crystal; system; theory; remark; result
single gas-phase pair of neutral Zn and Sb atoms; lowest-lying state found, measured from the free-atom dissociation limit; scalar-relativistic CCSD(T); not checked against measurements; "interaction energy (0.8 Å apart) 443.9 eV; interaction energy (0.9 Å apart) 275.1 eV; interaction energy (1 Å apart) 169.0 eV; interaction energy (1.1 Å apart) 105.1 eV; interaction energy (1.2 Å apart) 66.70 eV; interaction energy (1.3 Å apart) 42.90 eV"
amorphous Ga-Zn oxide (Ga:Zn = 1:2); "Ga atom (with a share of the trapped electrons; neighbours O at 1.82, 2.00 and 2.01 Å; H at 2.18 Å; nearest metal Ga at 2.46 Å; 1.61 Å from the defect) at an O vacancy holding one H (charge -1; as H on metal; the missing O was bonded to 2 Ga and 1 Zn; nearest metals Ga at 1.6 Å, Ga at 1.7 Å, Zn at 2.1 Å, Zn at 2.6 Å and Zn at 3.5 Å)"; DFT-r2SCAN; "not checked against measurements; a learned potential made the glass; metals trap two of the electrons, and in HSE06 such forms are almost never as stable as charge +1; without the cell's charged background, about 0.2 eV higher per unit of positive charge; with the core hole its sign may differ"; "initial-state Ga 1s binding-energy shift (relative to its element's mean in the defect-free film) 0.24 eV; initial-state Ga 1s binding-energy shift (relative to the same atom without the defect) 0.05 eV"